formula  case  theory  remark  result
tin at the coincidence-lattice interface of rhodium (111) with the oxygen-terminated (0001) face of α-quartz SiO2  area per solute 0.81 nm², supercell with 13:4 surface cells, rotation angle 13.9°, in-plane strains in SiO2 of -1.5% and -1.5%  DFT (r2SCAN)  not checked against measurements; an idealized interface, with no sites tried inside the SiO2; the host has moments that may be an artifact; the fracture surfaces are metastable; the bare oxygen-rich face may have a lower form  ΔE_seg (free surface) for a solute moving from a bulk Rh substitutional site onto the Rh fracture surface, negative if bound -2.11 eV
S segregated at the Σ5 (310)[001] symmetric tilt grain boundary in fcc Rh  one solute per 0.91 nm² of boundary area  DFT (r2SCAN)  not checked against measurements  ΔE_seg,FS from substitutional bulk Rh, solute in as-cleaved position, negative if bound -3.80 eV
phosphorus at the coincidence-lattice interface of rhodium (111) with the tantalum-terminated (0001) face of WC-type TaN  area per solute 1.00 nm², supercell with 16:13 surface cells, rotation angle 13.9°, in-plane strains in TaN of 1.5% and 1.5%  DFT (r2SCAN)  not checked against measurements; an idealized interface, with no sites tried inside the TaN; the host has moments that may be an artifact; the conductor would break within itself first  surface segregation energy E_seg^surf relative to substitution in bulk Rh, solute on the TaN fracture surface (negative if bound) -2.41 eV
Ru segregant at the Ti-terminated Rh(111)/TiN(111) coincidence interface  area per solute 1.00 nm², supercell with 16:13 surface cells, rotation angle 13.9°, in-plane strains in TiN of -0.4% and -0.4%  DFT (r2SCAN)  not checked against measurements; an idealized interface, with no sites tried inside the TiN; the conductor would break within itself first  ΔE_seg (free surface) for a solute moving from a bulk Rh substitutional site onto the Rh fracture surface, negative if bound -0.11 eV
tungsten at the coincidence interface of rhodium (111) with silicon-terminated 3C-SiC(111)  area per solute 0.75 nm², supercell with 4:3 surface cells, rotation angle 30°, in-plane strains in SiC of 0.7% and 0.7%  DFT (r2SCAN)  not checked against measurements; an idealized interface, with no sites tried inside the SiC; the conductor would break within itself first  ΔE_seg (free surface) for a solute moving from a bulk Rh substitutional site onto the Rh fracture surface, negative if bound -0.37 eV
S at the Rh(111)/β-Si3N4(0001) coincidence interface  area per solute 1.56 nm², supercell with 25:3 surface cells, rotation angle 30°, in-plane strains in Si3N4 of 2% and 2%  DFT (r2SCAN)  not checked against measurements; an idealized interface, with no sites tried inside the Si3N4; the host has moments that may be an artifact  ΔE_seg (free surface) for a solute moving from a bulk Rh substitutional site onto the Rh fracture surface, negative if bound -3.51 eV
Mg at the Rh(111)/α-Al2O3(0001) coincidence interface with Al-terminated α-Al2O3  area per solute 0.75 nm², supercell with 3:1 surface cells, rotation angle 30°, in-plane strains in Al2O3 of -2.2% and -2.2%  DFT (r2SCAN)  not checked against measurements; an idealized interface, with no sites tried inside the Al2O3; the cell's two interfaces act on each other across the thin layer; a lower structure may exist; a lower, rearranged form isn't counted; the host has moments that may be an artifact  ΔE_seg (free surface) for a solute moving from a bulk Rh substitutional site onto the Rh fracture surface, negative if bound -0.66 eV
manganese at the coherent interface between Rh(111) and Ru(0001)  one solute atom per 0.75 nm², with Ru strained -0.6% and -0.6% to fit a 1:1 surface-cell match at 0° rotation  DFT (r2SCAN)  not checked against measurements; an idealized interface, with no sites tried inside the Ru; the host has moments that may be an artifact; the conductor would break within itself first  solute energy on the Ru cleavage surface minus that on a substitutional site in bulk Rh (negative means segregation) 0.74 eV
Rh(111)/bcc Ta(110) CSL heterointerface containing Si  one solute atom per 0.75 nm², with Ta strained -0.4% and -2.4% to fit a 6:5 surface-cell match at 19.5° rotation  DFT (r2SCAN)  not checked against measurements; an idealized interface, with no sites tried inside the Ta; the host has moments that may be an artifact; the conductor would break within itself first  solute energy on the Ta cleavage surface minus that on a substitutional site in bulk Rh (negative means segregation) 0.75 eV
F at the Rh(111)/N-terminated wurtzite AlN(000-1) coincidence interface  area per solute 0.75 nm², supercell with 4:3 surface cells, rotation angle 30°, in-plane strains in AlN of -0.1% and -0.1%  DFT (r2SCAN)  not checked against measurements; an idealized interface, with no sites tried inside the AlN; a lower, rearranged form isn't counted; a lower, rearranged form on a fracture surface isn't counted; includes a transfer of charge that parted faces wouldn't have  surface segregation energy E_seg^surf relative to substitution in bulk Rh, solute on the AlN fracture surface (negative if bound) -3.38 eV
F at the Rh(111)/Ti(0001) coincidence interface  one solute atom per 1.00 nm², with Ti strained 1.6% and 1.6% to fit a 16:13 surface-cell match at 13.9° rotation  DFT (r2SCAN)  not checked against measurements; an idealized interface, with no sites tried inside the Ti; a lower structure may exist; the conductor would break within itself first  solute energy on the Ti cleavage surface minus that on a substitutional site in bulk Rh (negative means segregation) -6.67 eV
Cl at the coincidence interface of Rh(111) with two sheets of graphene  one solute atom per 0.81 nm², matched at 13:16 surface cells, rotated by 13.9°, graphene strained by -1.6% and -1.6%  r²SCAN+rVV10  not checked against measurements; an idealized interface, with no sites tried inside the graphene; the host has moments that may be an artifact  free-surface segregation energy from a substitutional site in bulk Rh (negative if bound) (solute on the graphene fracture surface) -2.27 eV